We ran PBE on Sn3S2Se4 (C2/m) (remark: doubtful) and found that its mean electron mass is 0.37 electron masses. When Sc3In2GaN6 (C2/m) is calculated with r2SCAN, the calculated smallest direct gap is 1.059 eV. When an Al₃P₂As(0 1 0) slab (Imm2) (5.9 Å thick film) is calculated with PBE, the electron affinity is 5.12 eV. When a NaCl-type TlBr(0 0 1) slab (10.2 Å thick film) is calculated with PBE0@PBE, the calculated band gap is 4.15 eV. In experiments on bulk TlBr (CsCl type, Pm-3m), the band gap is 2.68 eV (indirect). We ran PET-OMAD-S (machine-learned potential) on NaYBi intermetallic (I4/mmm) and found that its energy of formation is -0.49 eV per atom. When a neutral bismuth vacancy in TlBiSeTe (R3m) (vs. pure elements, 28 atoms/cell) is calculated with WC (remark: doubtful), the defect formation energy is 2.73 eV. When neutral antisite germanium on the silicon sublattice (site 3 of 3) in GeSi₃C₃Sn (P3m1) (simulation box of 32 atoms) is calculated with PBEsol, the density of states within about 0.4 eV of the Fermi level is 0.132 states/eV per atom. When a nanosheet of tetradymite (Bi₂Te₂S) (1 monolayer) is calculated with optB88-vdW, the electron affinity is 4.73 eV. We ran optB88-vdW on FeCo₂ intermetallic (P-3m1) and found that its density of states within about 0.2 eV of the Fermi level is 1.067 states/eV per atom, its mean Fermi velocity is 2.933 10⁵ m/s, its spin polarisation near the Fermi level is -63.17 % and its largest spin moment on one atom is 2.456 μB. We ran LDA on neutral antisite tantalum on the zirconium sublattice in ordered Hf₀.₅Zr₀.₅TaSi₂ (Pmm2) (vs. pure elements, 32 atoms/cell) and found that its defect formation energy is 0.35 eV. We ran SCAN on an In₃PAs₂(1 0 0) slab (Imm2) (8.5 Å thick film) and found that its electron affinity is 3.96 eV. When a (1 0 0)-oriented surface of Sr₂Pt₂Cd intermetallic (Immm) (6.8 Å thick film) is calculated with PBE, the density of states within about 0.2 eV of the Fermi level is 0.341 states/eV per atom. When Y₂Fe₃CoB₄ (yttrium iron cobalt boride) (C222) is calculated with PBEsol, the density of states within about 0.4 eV of the Fermi level is 0.685 states/eV per atom, the spin polarisation near the Fermi level is -14.80 %, the largest spin moment on one atom is 0.400 μB and the energy of mixing from YCo2B2 and YFe2B2 in the I4/mmm structure is -1.915 meV/atom. We ran LDA on a sheet of alpha-SnO (P4/nmm) (3 layers) and found that its ionization potential is 4.34 eV. Experimentally, SnO (P4/nmm) has an ionisation energy of 4.65 eV (film, p-type, measured in air, photoelectron spectroscopy in air). We ran PBE+D3(BJ) on a sheet of SbGaSe2Te (R3m) (1 layer) (remark: doubtful) and found that its electron affinity is 4.31 eV. We ran PW91 on ordered Cs₀.₅Rb₀.₅BC₇ (Imm2) and found that its hole mass (harmonic mean over directions) is 0.101 m_e. When a (10-10)-oriented surface of CoAl₂ intermetallic (P-3m1) (9.5 Å thick film) is calculated with EAM (force field), the surface energy is 1.75 J/m². We ran PBEsol on a (0 1 0)-oriented surface of brookite (TiO₂) (4.6 Å thick film) and found that its ionization potential is 8.09 eV. Measurements on TiO2 (anatase, I41/amd) find an ionisation energy of 7.3 eV (valence band maximum relative to vacuum). We ran PBEsol+D3 on fluorite-type Al₂Cu (Fm-3m) (remark: doubtful: it includes the strain energy of another functional's geometry) and found that its energy of formation is -0.16 eV per atom. Experiment gives Al2Cu (I4/mcm) a formation enthalpy of -0.141 eV/atom (298 K). We ran PBE on a (10-10)-oriented surface of cadmoselite (CdSe) (11.2 Å thick film) and found that its calculated band gap is 1.17 eV. Experiment gives bulk CdSe (P63mc) a band gap of 1.74 eV (300 K). We ran RPBE on a (1 0 0)-oriented surface of HfCoNiSi₂ (hafnium cobalt nickel silicide) (I-4m2) (3.7 Å thick film) (remark: doubtful: it includes the strain energy of another functional's geometry) and found that its surface energy is 2.11 J/m². When the (100) surface of HfNi2GaAs (I4mm) (3.8 Å film) is calculated with PBE, the surface energy is 1.26 J/m². When Ti3CoPt2GeSi2 (Amm2) is calculated with LDA (remark: doubtful: it includes the strain energy of another functional's geometry), the energy of mixing from Ti3Co3GeSi2 and Ti3Pt3GeSi2 in the P31m structure is -0.571 meV/atom. When ordered Sn₀.₁Si₀.₄Ge₀.₅ (Imm2) is calculated with LDA, the calculated band gap is 0.21 eV. We ran PBEsol on hafnium on the scandium site in ordered Sc₀.₂₅Ga₀.₂₅Al₀.₅N (Pm) (+3% in-plane biaxial strain, (010)-oriented (hexagonal parent {11-20}), doping level 1 in 4) and found that its lattice constant a is 5.293 Å, its lattice constant b is 3.165 Å, its lattice constant c is 5.767 Å, its mean distance from the doped site to its 4 nearest neighbours is 2.066 Å and its change in volume per atom is 0.211 %. When CuInSTe (R3m) is calculated with vdW-DF-cx, the density of states within about 0.2 eV of the Fermi level is 0.282 states/eV per atom and the mean Fermi velocity is 3.488 10⁵ m/s. We ran PBEsol on Pb substituting for Ag in AgInS2 (Fdd2) (under -1% of biaxial strain in the (110) plane, 1 in 8) and found that its lattice constant a is 8.122 Å, its lattice constant b is 8.516 Å, its lattice constant c is 11.23 Å, its mean distance from the doped site to its 4 nearest neighbours is 2.796 Å and its change in volume per atom is 2.683 %. When the (11-20) surface of alpha-GeTe (R3m) (4.2 Å film) is calculated with LDA, the calculated band gap is 0.50 eV. In the lab, bulk GeTe (R3m) shows an optical gap of 0.8 eV (crystalline, approximate absorption edge, probably Burstein-shifted above the true gap). When ordered Al₀.₇₅Ga₀.₂₅H₃ (R-3m) is calculated with r2SCAN, the energy of mixing from AlH3 and GaH3 in the Fd-3m structure is 9.765 meV/atom. When lead on the antimony site (3-fold site) in Sb₂S₃ (C2/m) (on 1 of 12 sublattice sites) is calculated with MACE-MPA-0+D3(BJ) (machine-learned potential), the substitution energy is -0.20 eV. We ran PBE on MgZnO2 (Pmc21) and found that its energy of formation is -2.06 eV per atom. When a (0001) film of TaGe2 (about 9 Å thick, with W for the outermost Ta) is calculated with PBEsol, the work function is 4.63 eV.